DFT results

crystal & space group & theory & result \\
\hline
HgNa$_2$S$_4$Si & I-4 & r²SCAN+rVV10 & pressure coefficient of the mean refractive index 13.41 10⁻³ per GPa; largest longitudinal-mode acousto-optic figure of merit 11.6 10⁻¹⁵ s³/kg; maximum n⁷p²/(ρv) for Brillouin scattering 215.7 10⁻⁹ m² s/kg \\
Zr2Rh & P6222 & a learned potential, harmonic, on a structure that the potential relaxed and DFT didn't & lowest zone-center optical phonon frequency (MLIP, imaginary shown as negative) 32 cm^-1; MLIP highest zone-center phonon frequency without the non-analytical correction 231 cm^-1; lowest vibrational wavenumber among modes that double the unit cell (machine-learned force field, negative when imaginary) 14 cm^-1; largest imaginary phonon frequency from a machine-learning potential (given as negative, 0 if none) 0 cm^-1; phonon ω$_{max}$ (MLIP) 232 cm^-1; average vibrational frequency calculated with a machine-learned force field 125 cm^-1 \\
BaCu$_2$O$_2$ & C2/m & DFT (r2SCAN) & density 5.50 g/cm^3; energy relative to competing phases 40 meV per atom; energy of cohesion 4.56 eV atom⁻¹ \\
ThNiH3 & Pm-3m & DFT (r2SCAN) & volume 9.7 Å³ per atom \\